DFT results

At the r²SCAN level, W3CrMo2N6 (space group R3) (remark: doubtful: the cell and its end members may not have kept one structure) shows an enthalpy of mixing ΔH_mix from the R3 end members WMoN2 and WCrN2 of 5.460 meV atom⁻¹.